DFT results

Na₄Au₂PAs (Amm2) by PET-OMat-S (machine-learned potential) (remark: without LO-TO splitting) → top zone-centre optical mode 316 1/cm
gamma-triphosphorus pentanitride, at 8 GPa by PBEsol (remark: without LO-TO splitting) → top zone-centre optical mode 1170 1/cm
Zr₄PbGe (Imma) by GAM → atomic volume 22 Å^3/atom
MnCo2Pb (Fm-3m) by HSEsol (remark: doubtful) → Hill-averaged shear modulus G_H 51.78 GPa, aggregate Young's modulus Y (VRH) 125.7 GPa, c11 112.1 GPa, c12 53.57 GPa, c44 75.86 GPa, isotropic Poisson ratio (VRH) 0.213
LuInC₃N₆ (R3c) by LDA → atomic volume 14 Å^3/atom
Nb2SbAu9 (P-3m1) by r2SCAN → atomic volume 18 Å^3/atom
CsCdSb (P6₃/mmc) by r2SCAN → theoretical band gap 0.4 eV
MgYIr₂Ga₂ (P3̄m1), ε_biax = +2% in the (0001) plane, all other strains zero by HSE06 → theoretical band gap 0.0 eV